crystal & symmetry & theory & remark & density of states within about 0.4 eV of the Fermi level [states/eV per atom] \\
\hline
Sr$_{3}$Ta$_{4}$O$_{12}$ & Im-3 & HSE06 hybrid DFT & doubtful & 0.140 \\